Calculated properties

Formula  Space group  Case  Method  Result
ZrTiTa₂Mo₆  Amm2  -0.5% (001) biaxial strain  r²SCAN+SOC  electronic density of states near the Fermi level (within about 0.2 eV) 0.825 states/eV per atom
Ca2PdZnP2  P-6m2  -  hybrid DFT (HSE06)  electronic density of states near the Fermi level (within about 0.2 eV) 0.326 states/eV per atom
TiWCoCu  Pmmm  +1% uniaxial strain along [001]  DFT (r2SCAN)  electronic density of states near the Fermi level (within about 0.2 eV) 0.837 states/eV per atom; mean magnitude of the group velocity on the Fermi surface 3.939 10⁵ m/s
Sn₃SiGe₄  Cm  under 1 GPa pressure  DFT (r2SCAN)  electronic density of states near the Fermi level (within about 0.2 eV) 0.066 states/eV per atom
Nb₃CrC₄  Pm-3m  -2% (001) biaxial strain  hybrid DFT (HSE06)  electronic density of states near the Fermi level (within about 0.2 eV) 0.244 states/eV per atom; spin polarization ratio near the Fermi energy -16.56 %; largest local magnetic moment (spin contribution) 2.442 μ_B; strain energy 20.44 meV/atom; average in-plane stress (tensile positive) -16.39 GPa
TiCoIrAl  Pmmm  on the lattice of TiCoNiAl  HLE17  electronic density of states near the Fermi level (within about 0.2 eV) 0.386 states/eV per atom; mean magnitude of the group velocity on the Fermi surface 4.038 10⁵ m/s; spin polarization ratio near the Fermi energy 68.53 %; largest local magnetic moment (spin contribution) 1.106 μ_B
SnCu  Cmcm  -  DFT (LDA)  electronic density of states near the Fermi level (within about 0.2 eV) 0.319 states/eV per atom; mean magnitude of the group velocity on the Fermi surface 11.24 10⁵ m/s; ΔE relative to P63/mmc 78.62 meV/atom
TaWS3Te  P3m1  +2% uniaxial strain along [1-100]  DFT (r2SCAN)  electronic density of states near the Fermi level (within about 0.2 eV) 0.428 states/eV per atom
RuCuAl₂  Cmme  -  r²SCAN+rVV10  electronic density of states near the Fermi level (within about 0.2 eV) 0.459 states/eV per atom
Ba₂RuRhGe₂  P-4m2  -0.5% strain applied along the [100] axis  DFT-PBEsol  electronic density of states near the Fermi level (within about 0.2 eV) 0.597 states/eV per atom; strain energy 0.200 meV/atom; σ (uniaxial, tension positive) -0.481 GPa
tetragonal GeAs  -  -  r²SCAN+rVV10  electronic density of states near the Fermi level (within about 0.2 eV) 0.225 states/eV per atom; mean magnitude of the group velocity on the Fermi surface 14.64 10⁵ m/s; Drude ħω_p (rms average over x, y and z) 8.005 eV; free-carrier plasma energy in the ab plane 9.582 eV; ħω_p,c 2.933 eV; (ρλ)_avg over directions 11.74 10⁻¹⁶ Ω m²
fluorite-type PtAl₂  -  -2.4% strain applied along the [111] axis  rev-vdW-DF2  electronic density of states near the Fermi level (within about 0.2 eV) 0.400 states/eV per atom; mean magnitude of the group velocity on the Fermi surface 9.705 10⁵ m/s; strain energy 3.627 meV/atom; σ (uniaxial, tension positive) -2.759 GPa
WPtCu  P-6m2  -  SCAN+rVV10  electronic density of states near the Fermi level (within about 0.2 eV) 0.351 states/eV per atom; mean magnitude of the group velocity on the Fermi surface 6.393 10⁵ m/s
RhRuAl2  Fm-3m  -  BEEF-vdW  electronic density of states near the Fermi level (within about 0.2 eV) 0.287 states/eV per atom; mean magnitude of the group velocity on the Fermi surface 8.032 10⁵ m/s
BaLa₂YRu  P4/mmm  -  TM  electronic density of states near the Fermi level (within about 0.2 eV) 1.225 states/eV per atom
hexagonal PdTe  -  -2.4% (10-10) biaxial strain  hybrid DFT (HSE06)  electronic density of states near the Fermi level (within about 0.2 eV) 0.362 states/eV per atom; mean magnitude of the group velocity on the Fermi surface 6.918 10⁵ m/s; strain energy 7.671 meV/atom; average in-plane stress (tensile positive) -2.681 GPa
Ga₂GeS  R-3m  -  DFT (LDA)  electronic density of states near the Fermi level (within about 0.2 eV) 0.385 states/eV per atom; mean magnitude of the group velocity on the Fermi surface 9.505 10⁵ m/s
Hf2Ta2C3  I4/mmm  -  BEEF-vdW  electronic density of states near the Fermi level (within about 0.2 eV) 0.557 states/eV per atom
ReInAl₂  I4/mmm  -  PBEsol+SOC  electronic density of states near the Fermi level (within about 0.2 eV) 0.452 states/eV per atom
MoNiCu₂  P4mm  -  r²SCAN-L  electronic density of states near the Fermi level (within about 0.2 eV) 0.705 states/eV per atom; mean magnitude of the group velocity on the Fermi surface 3.458 10⁵ m/s
AgAuSn  F-43m  -  WC  electronic density of states near the Fermi level (within about 0.2 eV) 0.377 states/eV per atom; mean magnitude of the group velocity on the Fermi surface 10.87 10⁵ m/s
LaIr₂  Fd-3m  -  DFT (r2SCAN)  electronic density of states near the Fermi level (within about 0.2 eV) 0.493 states/eV per atom
TiTa₂C₃  Immm  at the lattice parameters of HfTa₂C₃  DFT (LDA)  electronic density of states near the Fermi level (within about 0.2 eV) 0.322 states/eV per atom
Y₂RuNiZn  Imm2  +1% (001) biaxial strain  DFT-PBEsol  electronic density of states near the Fermi level (within about 0.2 eV) 0.692 states/eV per atom; strain energy 1.953 meV/atom; average in-plane stress (tensile positive) 1.534 GPa